We ran AM05+SOC on Fe_Ag in L12 Pt₃Ag (substituted fraction x = 1/8) and found that its D(E) averaged from about 0.4 eV below to about 0.4 eV above EF is 0.961 states/eV per atom, its cell spin magnetic moment is 4.15 μB, its largest single-site spin moment (m_max) is 3.190 μB and its maximum absolute local orbital moment is 0.029 μB.
We ran r²SCAN on a neutral Pt-on-Sn antisite (10-fold site) in PtNi2Sn4 in R-3m (28-atom cell) and found that its D(E) averaged from about 0.4 eV below to about 0.4 eV above EF is 0.408 states/eV per atom.
We ran N12 on Cu_Si in cubic platinum gallium silicide (PtGaSi) in F4̄3m, No. 216 (substituted fraction x = 1/8) and found that its D(E) averaged from about 0.4 eV below to about 0.4 eV above EF is 0.382 states/eV per atom.
When Zn substituting for Co (site 1 of 2) in Mn4RuCo3 in Pmmm (1 in 12) is calculated with r²SCAN, the D(E) averaged from about 0.4 eV below to about 0.4 eV above EF is 0.758 states/eV per atom, the spin polarization ratio near the Fermi energy is 51.82 %, the cell spin magnetic moment is 63.86 μB and the largest single-site spin moment (m_max) is 3.330 μB.
We ran optB88-vdW on SrLaCu2Sb2 in P-3m1 and found that its D(E) averaged from about 0.4 eV below to about 0.4 eV above EF is 0.397 states/eV per atom.
When Ag substituting for Pt in PtPd2Al in I4/mcm (1 in 8) is calculated with PBEsol, the D(E) averaged from about 0.4 eV below to about 0.4 eV above EF is 0.552 states/eV per atom.
When Si_Bi in hexagonal Sc₆MnBi₂ intermetallic in P6̄2m, No. 189 (with 25% silicon) is calculated with BLYP, the D(E) averaged from about 0.4 eV below to about 0.4 eV above EF is 0.912 states/eV per atom, the spin polarization ratio near the Fermi energy is -5.08 %, the cell spin magnetic moment is 1.139 μB and the largest single-site spin moment (m_max) is 1.934 μB.
When hexagonal Mg₂Ag₃Cd₃ intermetallic in P6̄m2, No. 187 is calculated with PBEsol (remark: doubtful), the D(E) averaged from about 0.4 eV below to about 0.4 eV above EF is 0.279 states/eV per atom.
We ran PBEsol on a neutral N interstitial in PtAu15 in P-6m2 (32-atom cell) and found that its D(E) averaged from about 0.4 eV below to about 0.4 eV above EF is 0.359 states/eV per atom.
When neutral Hᵢ in monoclinic La₃GeN in C2/m, No. 12 (30-site supercell) is calculated with r²SCAN, the D(E) averaged from about 0.4 eV below to about 0.4 eV above EF is 0.651 states/eV per atom.
When Al_Ga (11-fold site) in hexagonal CaPd₄Ga₆ intermetallic in P6̄m2, No. 187 (with 16.7% aluminum) is calculated with LDA, the D(E) averaged from about 0.4 eV below to about 0.4 eV above EF is 0.347 states/eV per atom.
When Al_Zn (next to 4 Au and 4 Zn) in cubic ZrAuZn₂ intermetallic in F4̄3m, No. 216 (substituted fraction x = 1/16) is calculated with BEEF-vdW, the D(E) averaged from about 0.4 eV below to about 0.4 eV above EF is 0.373 states/eV per atom.
When C substituting for B in Mn2B in I4/mcm (1 in 8) is calculated with PBEsol, the D(E) averaged from about 0.4 eV below to about 0.4 eV above EF is 0.987 states/eV per atom.
When MgCoAs in Pnma is calculated with HSE06, the D(E) averaged from about 0.4 eV below to about 0.4 eV above EF is 0.425 states/eV per atom.
When a neutral Au-on-Pt antisite in Ca2PtAu in Fm-3m (32-atom cell) is calculated with r2SCAN+D3(BJ)-ATM, the D(E) averaged from about 0.4 eV below to about 0.4 eV above EF is 0.458 states/eV per atom.
When a neutral Mo vacancy in W2Mo2Ir3Pt in Pmm2 (32-atom cell) is calculated with HSE06, the D(E) averaged from about 0.4 eV below to about 0.4 eV above EF is 0.542 states/eV per atom.
When Te_Se in tetragonal titanium selenide (Ti₅Se₄) in I4/m, No. 87 (substituted fraction x = 1/12) is calculated with MVS, the D(E) averaged from about 0.4 eV below to about 0.4 eV above EF is 0.762 states/eV per atom.
When a neutral Pd-on-Ag antisite in PdAg3 in P63/mmc (24-atom cell) is calculated with HISS (remark: doubtful), the D(E) averaged from about 0.4 eV below to about 0.4 eV above EF is 0.230 states/eV per atom.
When Na_Cu in rhombohedral lanthanum copper oxide (LaCuO₃) in R3̄c, No. 167 (substituted fraction x = 1/8) is calculated with r²SCAN, the D(E) averaged from about 0.4 eV below to about 0.4 eV above EF is 0.198 states/eV per atom.
We ran HISS on Al_Si (site 4 of 5) in monoclinic GeSi₅C₆ in Cm, No. 8 (with 6.67% aluminum) and found that its D(E) averaged from about 0.4 eV below to about 0.4 eV above EF is 0.046 states/eV per atom.
We ran TASK on Ge substituting for C (next to 3 Si and 1 Ta) in TaTi2SiC4 in P3m1 (1 in 16) and found that its D(E) averaged from about 0.4 eV below to about 0.4 eV above EF is 0.203 states/eV per atom.
We ran PBEsol on S_F (site 2 of 3) in triclinic palladium fluoride (Pd₂F₅) in P1̄, No. 2 (substituted fraction x = 1/20) and found that its D(E) averaged from about 0.4 eV below to about 0.4 eV above EF is 0.534 states/eV per atom.
We ran PBEsol on monoclinic Hf₃Fe₄In intermetallic in C2/m, No. 12 and found that its D(E) averaged from about 0.4 eV below to about 0.4 eV above EF is 1.077 states/eV per atom.
We ran SCAN+rVV10 on Fe_Ir (next to 6 Hf, 4 Ir and 2 Mg) in monoclinic MgHf₅Ir₆ intermetallic in C2/m, No. 12 (substituted fraction x = 1/12) and found that its D(E) averaged from about 0.4 eV below to about 0.4 eV above EF is 0.472 states/eV per atom.